Relaxed structures from a DFT study of amorphous Co35Ta65; melt-quenched, begun with parallel moments

They can include metastable forms, forms that only their symmetry keeps from distorting, and reference structures, such as a clean host or a free molecule. Many lattices were held, and may come from another functional. Learned potentials proposed many of the starting structures, and made any amorphous part.

A cell of the glass (49 Co and 91 Ta atoms), relaxed in PBEsol with its volume free:
140
Lattice="12.8385 0 0 0 12.8385 0 0 0 12.8385" pbc="T T T"
Ta 11.885 6.23 0.098
Co 4.402 7.444 0.054
Co 7.155 9.709 0.13
Ta 1.961 6.492 0.186
Ta 8.358 0.808 0.315
Ta 9.075 10.941 0.309
Co 4.924 11.001 0.274
Ta 11.059 12.788 0.598
Ta 0.554 11.054 0.737
Ta 2.531 2.289 0.784
Ta 7.04 3.671 0.902
Co 9.591 2.783 1.099
Ta 9.285 5.505 1.095
Co 0.625 4.437 1.199
Ta 12.406 2.272 1.348
Ta 5.283 5.949 1.694
Co 2.904 4.906 1.784
Ta 5.472 9.055 1.805
Ta 6.549 11.74 1.806
Co 4.358 0.292 1.976
Ta 0.707 8.589 2.014
Ta 11.126 10.065 2.141
Ta 1.47 0.279 2.241
Ta 4.66 3.022 2.301
Ta 3.123 10.753 2.299
Co 7.652 6.686 2.393
Ta 8.37 9.025 2.454
Ta 7.133 1.555 2.573
Ta 3.234 7.751 2.672
Ta 10.823 7.317 2.769
Ta 11.365 4.426 2.873
Co 11.87 12.667 2.902
Ta 0.718 6.129 3.003
Ta 9.145 11.937 2.97
Ta 10.195 1.724 3.071
Ta 1.688 3.382 3.288
Co 8.818 3.677 3.305
Co 0.532 10.763 3.292
Co 3.025 1.397 3.654
Ta 6.574 4.46 3.726
Co 6.988 10.14 4.011
Ta 3.666 5.538 4.056
Ta 6.097 7.411 4.198
Co 4.535 9.581 4.25
Co 6.787 12.475 4.334
Ta 9.19 5.831 4.416
Co 9.83 9.653 4.39
Ta 4.388 12.034 4.459
Ta 12.782 1.645 4.575
Ta 2.064 9.471 4.627
Ta 5.517 1.769 4.72
Co 8.288 1.518 4.787
Co 4.041 3.481 4.923
Ta 12.151 8.595 4.971
Ta 11.541 11.293 4.952
Ta 1.524 12.192 5.027
Co 10.504 0.575 5.087
Co 0.505 4.244 5.118
Co 11.7 6.003 5.198
Ta 10.852 3.427 5.537
Ta 1.309 6.655 5.614
Ta 8.08 8.794 5.814
Ta 8.698 11.696 5.783
Ta 2.685 1.659 5.974
Ta 3.964 7.74 6.033
Ta 7.824 3.593 6.098
Co 10.129 7.623 6.066
Ta 5.583 5.362 6.161
Co 7.899 6.223 6.366
Ta 5.861 10.327 6.377
Ta 2.624 4.379 6.72
Ta 6.55 0.438 6.842
Co 0.552 2.572 6.953
Co 1.743 8.634 6.997
Ta 3.098 10.76 7.014
Ta 9.193 1.575 7.105
Co 4.113 0.087 7.204
Ta 11.734 0.43 7.228
Co 6.334 7.88 7.223
Ta 10.35 9.942 7.347
Ta 0.231 10.652 7.328
Ta 5.247 2.834 7.351
Ta 9.969 5.406 7.439
Co 1.243 0.196 7.54
Ta 12.743 4.902 7.542
Ta 12.144 7.646 7.717
Co 11.156 3.002 7.997
Co 4.752 6.216 8.183
Co 2.81 2.014 8.4
Ta 2.319 6.578 8.379
Ta 8.753 7.782 8.41
Co 7.432 2.234 8.561
Ta 8.186 12.145 8.619
Ta 7.087 5.117 8.659
Ta 4.408 8.659 8.681
Co 7.145 9.717 8.897
Ta 5.262 11.262 8.917
Co 9.096 3.811 9.171
Co 1.483 4.038 9.159
Ta 3.994 4.134 9.28
Ta 0.267 1.955 9.405
Ta 1.497 9.164 9.424
Ta 5.21 1.048 9.453
Co 6.588 7.404 9.606
Ta 2.297 12.429 9.584
Ta 10.122 1.507 9.663
Co 12.058 9.806 9.679
Ta 11.983 12.175 9.879
Ta 11.304 4.429 10.197
Ta 10.934 7.775 10.231
Ta 9.572 10.295 10.171
Ta 0.48 6.392 10.381
Co 3.341 10.303 10.466
Co 7.671 1.211 10.724
Ta 6.198 3.231 10.679
Ta 8.923 6.114 10.812
Ta 4.916 6.328 10.78
Co 2.594 5.274 10.862
Co 2.769 7.752 10.897
Co 8.123 8.622 10.935
Ta 3.041 2.042 10.958
Co 4.609 12.276 11.016
Ta 5.441 9.252 11.247
Co 0.96 10.958 11.169
Co 9.649 12.527 11.181
Ta 6.99 11.795 11.331
Ta 8.997 3.304 11.622
Co 11.343 1.91 11.699
Ta 0.746 3.716 11.76
Co 6.978 5.135 11.89
Ta 0.654 0.751 11.994
Co 11.358 10.67 11.99
Ta 0.058 8.675 12.113
Ta 4.221 4.196 12.495
Ta 2.95 12.33 12.656
Ta 5.464 1.289 12.758
Co 11.169 4.034 12.806
Ta 7.071 7.322 12.775
Ta 9.866 8.269 12.809
Ta 2.808 9.316 12.821

A cell of the glass (49 Co and 91 Ta atoms), relaxed in PBEsol with its volume free:
140
Lattice="12.8447 0 0 0 12.8447 0 0 0 12.8447" pbc="T T T"
Ta 8.969 4.657 0.081
Ta 10.395 9.896 0.11
Co 4.326 5.608 0.309
Co 10.418 7.157 0.286
Co 8.657 11.799 0.282
Ta 0.327 12.78 0.463
Ta 5.736 7.7 0.704
Ta 0.16 8.29 0.703
Ta 1.819 5.763 0.753
Co 10.798 12.386 0.854
Ta 0.588 3.275 0.978
Ta 7.757 9.621 0.959
Co 6.71 5.444 1.2
Ta 5.407 1.266 1.253
Ta 3.132 8.379 1.27
Co 12.319 10.632 1.64
Ta 2.6 1.14 1.828
Co 5.128 3.856 1.855
Ta 7.768 2.96 2.021
Ta 3.992 11.469 2.014
Co 11.894 1.203 2.111
Ta 8.522 6.778 2.165
Co 10.112 8.6 2.208
Co 5.666 9.772 2.156
Ta 10.807 3.476 2.328
Ta 11.719 6.133 2.257
Ta 7.118 11.979 2.38
Ta 9.474 0.762 2.506
Co 9.627 10.9 2.491
Ta 2.767 3.905 2.828
Ta 4.392 6.092 2.843
Ta 1.538 10.089 2.816
Co 6.401 7.476 3.129
Co 1.102 12.575 3.097
Ta 1.607 7.179 3.156
Co 0.547 4.725 3.353
Co 9.334 4.895 3.443
Co 4.8 0.178 3.588
Ta 0.496 2.254 3.587
Co 5.221 2.588 3.722
Ta 12.038 8.856 3.658
Ta 7.789 9.387 3.736
Ta 11.542 11.992 3.696
Ta 4.085 8.864 3.831
Ta 6.878 4.552 3.978
Co 10.275 6.982 4.079
Ta 7.054 1.112 4.226
Ta 2.987 1.523 4.606
Co 11.325 1.87 4.602
Co 12.682 6.648 4.69
Ta 9.177 2.791 4.831
Co 9.95 9.368 4.768
Ta 8.766 11.772 4.949
Co 5.68 6.298 5.026
Co 0.499 10.923 4.988
Ta 5.824 11.053 4.962
Ta 2.897 11.536 4.962
Ta 11.613 4.506 5.132
Co 2.136 5.645 5.125
Ta 4.137 4.173 5.222
Ta 8.099 6.93 5.206
Co 6.08 8.654 5.487
Ta 1.356 8.786 5.622
Co 9.433 5.034 5.825
Ta 0.354 0.366 5.913
Co 10.696 0.101 5.994
Co 6.675 2.813 6.04
Ta 1.396 3.31 5.982
Co 3.741 9.577 6.109
Ta 5.094 0.797 6.158
Ta 3.949 7.104 6.284
Ta 10.909 7.458 6.341
Ta 11.356 10.547 6.439
Co 2.609 0.42 6.748
Ta 8.398 9.392 6.759
Ta 8.723 1.139 7.035
Ta 0.732 6.298 6.956
Ta 5.937 4.806 7.18
Ta 11.351 2.49 7.349
Co 6.57 7.18 7.273
Co 4.282 11.458 7.438
Ta 3.751 2.601 7.548
Ta 6.787 12.04 7.477
Co 8.793 6.434 7.617
Co 9.288 11.662 7.635
Ta 1.487 11.158 7.721
Co 11.002 5.234 7.844
Ta 8.834 3.886 7.929
Ta 3.046 5.006 7.938
Ta 5.58 9.411 7.898
Ta 12.692 8.681 8.223
Co 1.059 1.291 8.302
Ta 2.793 8.724 8.253
Ta 11.648 12.7 8.393
Ta 6.56 1.981 8.513
Ta 0.621 3.849 8.624
Co 10.338 7.827 8.692
Ta 3.706 0.297 9.005
Co 7.562 10.365 9.021
Co 7.114 5.381 9.121
Co 1.935 6.797 9.247
Ta 4.874 6.898 9.172
Ta 7.824 7.915 9.363
Ta 10.001 10.133 9.366
Co 12.299 10.685 9.563
Ta 9.734 1.555 9.653
Ta 12.429 6.209 9.686
Ta 5.012 3.885 9.91
Co 5.682 11.907 9.853
Ta 2.594 2.39 10.22
Ta 10.888 3.868 10.172
Ta 3.589 10.595 10.21
Ta 9.434 5.95 10.299
Ta 8.03 12.476 10.261
Ta 12.522 1.752 10.409
Ta 1.215 12.277 10.446
Ta 1.178 9.187 10.526
Ta 7.888 3.396 10.693
Ta 2.857 5.252 10.874
Ta 11.322 8.182 11.044
Ta 6.095 9.163 11.002
Ta 5.66 1.467 11.174
Co 8.428 10.155 11.331
Ta 10.88 12.333 11.273
Co 0.792 3.974 11.399
Ta 6.24 5.883 11.417
Ta 3.558 7.856 11.49
Co 0.983 6.843 11.608
Co 12.498 10.569 11.987
Ta 3.498 0.054 12.116
Co 1.474 1.701 12.209
Ta 8.283 7.585 12.204
Ta 11.812 5.343 12.428
Ta 6.175 11.817 12.481
Co 6.29 3.478 12.638
Ta 8.131 1.262 12.696
Ta 10.867 2.167 12.695
Co 4.592 10.009 12.718
Ta 3.595 3.191 12.755
Ta 2.07 10.557 12.781

A cell of the glass (49 Co and 91 Ta atoms), relaxed in PBEsol with its volume free:
140
Lattice="12.8359 0 0 0 12.8359 0 0 0 12.8359" pbc="T T T"
Co 4.955 6.425 0.002
Ta 0.729 7.257 0.079
Ta 11.213 8.831 0.157
Ta 3.89 3.647 0.317
Ta 5.737 1.485 0.363
Ta 8.921 10.974 0.374
Co 1.557 2.062 0.611
Co 2.696 5.707 0.641
Ta 3.498 8.353 0.807
Ta 10.675 0.095 1.025
Co 7.955 2.871 0.987
Co 6.062 11.959 1.034
Ta 0.454 4.404 1.152
Ta 9.354 6.954 1.22
Co 11.532 10.738 1.62
Ta 8.028 0.534 1.736
Co 12.166 2.212 1.708
Ta 3.299 0.723 1.85
Ta 7.267 5.238 1.818
Ta 0.477 12.559 1.848
Co 2.337 11.012 1.906
Ta 10.174 4.248 2.07
Co 8.856 9.28 2.086
Ta 6.652 8.085 2.168
Ta 0.535 9.099 2.272
Ta 11.922 6.449 2.352
Ta 4.58 10.476 2.42
Ta 4.632 5.885 2.473
Ta 5.34 2.939 2.579
Ta 2.032 6.848 2.636
Co 9.971 1.757 2.712
Ta 2.54 3.795 2.703
Ta 7.303 10.998 3.126
Co 1.252 1.714 3.261
Ta 10.851 8.587 3.359
Ta 7.959 3.063 3.529
Co 4.248 8.047 3.526
Ta 10.016 11.357 3.475
Ta 5.773 0.407 3.61
Ta 8.993 6.105 3.869
Co 2.385 9.601 3.942
Co 12.693 10.74 3.945
Ta 12.245 3.342 4.016
Co 0.738 5.418 3.951
Ta 11.75 0.57 4.131
Co 6.417 4.748 4.204
Co 5.987 9.474 4.44
Ta 1.762 12.232 4.379
Ta 3.45 1.691 4.534
Co 4.244 4.05 4.479
Ta 8.684 0.712 4.64
Co 11.271 5.467 4.709
Ta 8.587 8.791 4.703
Co 9.872 3.344 4.83
Ta 6.19 7.016 4.862
Ta 0.331 7.718 4.864
Co 1.783 3.62 4.978
Ta 3.023 6 5.112
Ta 4.281 11.18 5.11
Ta 6.045 2.561 5.64
Ta 11.337 9.922 5.744
Co 8.511 10.986 5.706
Ta 8.052 4.749 6.127
Co 12.681 12.16 6.139
Ta 0.839 1.749 6.151
Ta 4.01 8.484 6.154
Ta 1.489 9.939 6.191
Ta 6.658 12.456 6.231
Co 5.229 5.178 6.305
Ta 10.716 7.073 6.312
Co 11.168 1.669 6.364
Co 8.356 2.191 6.554
Ta 0.529 5.204 6.643
Co 8.125 7.347 6.612
Ta 3.223 3.565 6.839
Co 1.934 7.409 6.762
Ta 6.661 9.445 6.786
Ta 10.172 12.299 6.762
Ta 4.245 0.942 7.027
Ta 10.676 4.05 7.079
Co 12.677 8.112 7.512
Ta 9.405 9.495 7.63
Ta 1.984 12.244 7.589
Ta 4.544 11.121 7.734
Ta 6.281 6.59 7.976
Ta 6.043 3.773 8.213
Ta 3.585 6.096 8.213
Co 1.993 1.811 8.374
Co 5.086 8.65 8.421
Ta 12.305 10.383 8.383
Ta 12.34 0.28 8.492
Ta 9.089 6.092 8.471
Ta 9.625 1.605 8.623
Co 8.392 3.629 8.562
Ta 6.595 1.18 8.729
Ta 12.643 3.035 8.773
Co 1.93 4.391 8.827
Ta 7.771 11.535 8.796
Co 1.215 6.659 8.857
Co 10.679 8.125 8.926
Ta 2.493 8.789 8.884
Co 4.029 2.83 8.985
Ta 11.82 5.941 8.992
Co 10.222 11.974 9.265
Ta 7.56 8.493 9.735
Ta 3.864 0.44 9.878
Ta 1.737 11.098 10.139
Ta 10.179 4.02 10.229
Co 7.524 5.377 10.174
Ta 4.823 10.337 10.27
Co 11.213 1.28 10.503
Ta 12.767 8.489 10.498
Ta 9.925 9.936 10.55
Ta 1.17 0.86 10.626
Ta 5.046 4.826 10.641
Ta 4.949 7.564 10.581
Ta 2.481 3.274 10.844
Co 5.254 2.375 10.936
Co 0.445 5.243 10.878
Ta 7.598 2.851 10.986
Ta 2.566 6.376 11.022
Ta 9.789 7.09 11.024
Co 7.563 10.583 11.049
Ta 9.043 0.252 11.23
Ta 6.322 12.518 11.313
Co 2.796 8.948 11.376
Ta 11.871 11.593 11.435
Ta 12.605 3.06 11.666
Co 3.487 1.185 12.177
Ta 7.176 6.663 12.195
Co 8.826 4.776 12.444
Ta 11.324 5.534 12.451
Co 8.374 8.75 12.497
Co 12.431 0.866 12.566
Ta 3.817 11.389 12.568
Co 1.679 12.486 12.633
Ta 10.088 2.535 12.748
Co 6.276 4.122 12.693
Ta 5.969 9.528 12.657
Ta 1.123 10.09 12.685
